First-principles data

With r²SCAN, we obtain for I trapped at a vacancy of Ni in Ni3Al (Pm-3m) (I next to 11 Ni and 1 Al, one Al atom moved from its own site to a site of Ni) (remark: run without spin, though r2SCAN would give the crystal moments) a lowest of the three local vibrational mode energies of I (host atoms fixed) of 18 meV, a second-lowest of the three local vibrational mode energies of I (host atoms fixed) of 18 meV and a highest I vibrational frequency ħω in the rigid-lattice approximation of 21 meV.
Calculations on an I_i center in Al3 Ni2 (#164) (alternative local-minimum site for I (6 Al, 4 Ni neighbours, host Al/Ni displaced off lattice), 0.71 Å from the nearest ideal Al position) with r²SCAN yield a lowest of the three local vibrational mode energies of I (host atoms fixed) of 9 meV, a second-lowest of the three local vibrational mode energies of I (host atoms fixed) of 14 meV and a highest I vibrational frequency ħω in the rigid-lattice approximation of 20 meV.